DFT results

1. intermetallic Hf2TaNi (P4/mmm, No. 123), (110)-oriented surface, 11.0 Å film: r2SCAN+rVV10 density of electronic states g(E) within roughly 0.2 eV on either side of the Fermi level 0.918 states/eV per atom
2. intermetallic LaCuIn3 (I4mm, No. 107), (100)-oriented surface, 6.8 Å film: r²SCAN (remark: doubtful) density of electronic states g(E) within roughly 0.2 eV on either side of the Fermi level 0.502 states/eV per atom
3. intermetallic TiW2 (I4/mmm, No. 139): r²SCAN density of electronic states g(E) within roughly 0.2 eV on either side of the Fermi level 0.953 states/eV per atom, average Fermi velocity 4.366 10⁵ m/s
4. iron diantimonide (FeSb2) (Pnnm, No. 58), (010)-oriented surface, 12.9 Å film: r2SCAN+rVV10 density of electronic states g(E) within roughly 0.2 eV on either side of the Fermi level 0.600 states/eV per atom, electron spin polarization in an energy window around EF -23.81 %, largest single-site spin moment (m_max) 2.423 μB